Calculated properties

Within r2SCAN+D3(BJ), Hg (mercury) (#191) (+1.6% uniaxial strain along [0001], other dimensions held) is found to have a calculated band gap of 0.00 eV. Measurements on unstrained Hg (solid) find a band gap of 0 eV (a metal, no gap).
C49-titanium disilicide (-1.5% uniaxial strain along [010]) was studied in LDA, where its calculated band gap equals 0.00 eV. Experiment gives unstrained TiSi2 (C49, Cmcm) a band gap of 0 eV (metallic, no gap).
Within HSE06@PBE, SnSi₅Ge₆ (#5) (+2% biaxial strain in the (010) plane, other dimensions held) is found to have a calculated band gap of 0.84 eV.
A sheet of PbO was studied in HSE06, where its calculated band gap equals 3.36 eV.
W₂S₃Te (#156) (-3.6% uniaxial strain along [1-100], other dimensions held) was studied in PBE+D3(BJ), where its calculated band gap equals 0.61 eV.
Within HSE06@PBE, Na₂TaNbO₆ (#25) is found to have a calculated band gap of 3.82 eV.
Within HSE06, α-cristobalite silica (#92) (+3% biaxial strain in the (110) plane) is found to have a calculated band gap of 7.48 eV. In the lab, unstrained SiO2 (phase not stated) shows a band gap of 9.0 eV (indirect).
NaLiS₂ (#164) was studied in HSE06@PBE, where its calculated band gap equals 2.22 eV.
CsKBrI (#99) (-1% biaxial strain in the (100) plane) was studied in PBEsol+SOC, where its calculated band gap equals 3.65 eV.
Within HSE06@PBE, K₂PtH₄ (#139) (-2.4% uniaxial strain along [100]) is found to have a calculated band gap of 3.81 eV.
Within HSE06@PBE, Y₂O₂Te (yttrium oxytelluride) (#139) (-1% biaxial strain in the (001) plane) is found to have a calculated band gap of 1.71 eV.
CuAu-ordered GaAlAs2 (P-4m2) was studied in HSE06@PBE, where its calculated band gap equals 1.85 eV.
Within HSE06@PBE, 10H-zinc sulfide is found to have a calculated band gap of 3.34 eV. Measurements on ZnS (zincblende, F-43m) find a band gap of 3.66 eV (300 K).
Within HSE06, Ba₂SnPbO₆ (#123) (at 2.5 GPa) is found to have a calculated band gap of 0.55 eV.
Within HSE06@PBE, MgCdZnO3 (P3m1) is found to have a calculated band gap of 1.64 eV.
Th₂N₂BrCl (#11) (-3% biaxial strain in the (001) plane) was studied in PBE0, where its calculated band gap equals 4.19 eV.